Task: estimate the DFT-HSE06 result for the Ti_Zr defect in m-zirconium oxide (remark: the host may rearrange around Ti_Zr(+2); shallow levels aren't counted).
Answer: most positive stable charge state 2 e